DFT results

PET-MAD-S 1.6 (machine-learned potential) gives trigonal ordered WS1.5Te0.5 [P3m1] (remark: doubtful: it includes the strain energy of another functional's geometry) a formation energy from the elements of -0.67 eV atom⁻¹.
MACE-MPA-0+D3(BJ) (machine-learned potential) gives tetragonal Cs2TaNbO6 [P4/mmm] an isotropic shear modulus μ (Hill approximation) of 109.4 GPa, a Young's modulus (Voigt–Reuss–Hill average) of 270.2 GPa, a single-crystal elastic constant C11 of 322.7 GPa, a single-crystal elastic constant C12 of 93.73 GPa, a single-crystal elastic constant C13 of 93.59 GPa and a single-crystal elastic constant C33 of 323.3 GPa.